r2SCAN meta-GGA gives Zr3In (space group I4/mmm, #139) a plasma frequency of 3.69 eV, a √⟨v_F²⟩ of 3.69 ×10⁵ m/s, a λ × ρ_0 of 14.6 ×10⁻¹⁶ Ω m², a smallest intraband plasma frequency of 2.29 eV, a largest principal plasma frequency of 4.21 eV and a ρλ along the most favorable axis of 11.4 ×10⁻¹⁶ Ω m².